{"compound": "Ta2W2Mo", "space_group": "Fmm2", "system": "uniaxially strained by -2.4% along [001], zero transverse strain", "method": "DFT (PBE)", "DOS near EF (about ±0.2 eV) [states/eV per atom]": 0.528}
{"compound": "LiZnAuSn", "space_group": "F-43m", "system": "under an applied pressure of 3 GPa", "method": "r2SCAN meta-GGA", "DOS near EF (about ±0.2 eV) [states/eV per atom]": 0.205, "mean Fermi speed [10⁵ m/s]": 11.34}
{"compound": "ZrTaNbN3", "space_group": "Imm2", "system": "uniaxially strained by +0.5% along [100]", "method": "rev-vdW-DF2", "DOS near EF (about ±0.2 eV) [states/eV per atom]": 0.379}
{"compound": "ordered Si0.5Ge0.2Sn0.3", "space_group": "R3m", "system": "under an applied pressure of 3 GPa", "method": "DFT (PBEsol)", "remark": "doubtful", "DOS near EF (about ±0.2 eV) [states/eV per atom]": 0.138}
{"compound": "IrMoO5", "space_group": "Amm2", "system": "+1.2% biaxial strain in the (001) plane", "method": "r2SCAN meta-GGA", "DOS near EF (about ±0.2 eV) [states/eV per atom]": 0.259, "E_strain [meV atom⁻¹]": 6.185, "average in-plane normal stress (+ tensile, − compressive) [GPa]": 6.537}
{"compound": "NiAuAgPb", "space_group": "R-3m", "system": "under an applied pressure of 5 GPa", "method": "r2SCAN meta-GGA", "DOS near EF (about ±0.2 eV) [states/eV per atom]": 0.408}
{"compound": "ordered W1.5Mo1.5BP", "space_group": "Amm2", "system": "(001) biaxial strain, ε = -1%", "method": "DFT-LDA", "DOS near EF (about ±0.2 eV) [states/eV per atom]": 0.534, "E_strain [meV atom⁻¹]": 3.606, "average in-plane normal stress (+ tensile, − compressive) [GPa]": -4.592}
{"compound": "TiWC", "space_group": "P3m1", "system": "under an applied pressure of 10 GPa", "method": "DFT (PBEsol)", "DOS near EF (about ±0.2 eV) [states/eV per atom]": 0.343, "mean Fermi speed [10⁵ m/s]": 2.278}
{"compound": "Ca2Y2CSb2", "space_group": "P-6m2", "method": "DFT (PBE)", "remark": "doubtful", "DOS near EF (about ±0.2 eV) [states/eV per atom]": 0.090}
{"compound": "CuGaO2", "space_group": "Cmc21", "method": "r2SCAN+rVV10", "remark": "doubtful", "DOS near EF (about ±0.2 eV) [states/eV per atom]": 0.100}
{"compound": "Mg4CuO5", "space_group": "I4/mmm", "method": "DFT-LDA", "DOS near EF (about ±0.2 eV) [states/eV per atom]": 0.289}
{"compound": "Ag3Cu3Bi2", "space_group": "Pmm2", "method": "MS2", "DOS near EF (about ±0.2 eV) [states/eV per atom]": 0.381}
{"compound": "RuNi2Si6", "space_group": "P-3m1", "method": "BLYP", "DOS near EF (about ±0.2 eV) [states/eV per atom]": 0.252}
{"compound": "Ni2OSI2", "space_group": "Pmm2", "system": "shear strain of +3.6% between the [010] and [001] directions", "method": "DFT-LDA", "DOS near EF (about ±0.2 eV) [states/eV per atom]": 0.546}
{"compound": "Ru3NiCuAl3", "space_group": "Amm2", "system": "(001)-plane biaxial strain: +1%, cell clamped out of plane", "method": "r2SCAN meta-GGA", "DOS near EF (about ±0.2 eV) [states/eV per atom]": 0.907}
{"compound": "Nb4CN2", "space_group": "I4/mmm", "method": "WC", "DOS near EF (about ±0.2 eV) [states/eV per atom]": 0.468}